Calculations on vanadium on the cobalt site in Pt3Co in Pm-3m, No. 221 (1 in 8) with hybrid DFT (HSE06) yield an average DOS within approximately ±0.4 eV of the Fermi level of 0.550 states/eV per atom, a DOS spin polarization near EF of -1.42 %, a total magnetic moment per cell of 24.28 μ_B and a maximum site-projected spin moment of 2.509 μ_B.
Calculations on ZnPdSr2 in R3m, No. 160 with r2SCAN+D3(BJ)-ATM yield an average DOS within approximately ±0.4 eV of the Fermi level of 0.613 states/eV per atom.
With r2SCAN+rVV10, we obtain for a neutral manganese vacancy (site 2 of 3) in WMn3O6 in R3, No. 146 (40-atom cell, from the pure elements) (remark: doubtful: it includes the strain energy of another functional's geometry) a formation enthalpy of 2.55 eV.
Calculations on bismuth on the antimony site (next to 3 Cr and 3 Fe) in Fe3CrSb4 in P-3m1, No. 164 (1 in 16) with PBEsol+DMFT yield a maximum dynamically screened moment of a d shell in the paramagnetic state of 3.527 μ_B and a maximum instantaneous local moment of a d shell of 3.748 μ_B.
Calculations on the IrSr2(110) surface in Fm-3m, No. 225 (10.1 Å film) with DFT (r2SCAN) yield an average DOS within approximately ±0.2 eV of the Fermi level of 0.953 states/eV per atom.
Calculations on B substituting for C (next to 2 Hf and 4 Ta) in HfTa4C5 in I4/m (1 in 15) with MS1 (remark: doubtful: it includes the strain energy of another functional's geometry) yield a ΔE_sub of 0.30 eV.
Calculations on nitrogen on the carbon site (next to 6 Nb) in MoNb2TaC2 in P3m1, No. 156 (1 in 8) with optPBE-vdW yield an average DOS within approximately ±0.4 eV of the Fermi level of 0.402 states/eV per atom.
With DFT (r2SCAN), we obtain for a neutral Pt vacancy in Hf2V3Pt in R-3m (24-atom cell, from the pure elements) a formation enthalpy of 5.85 eV.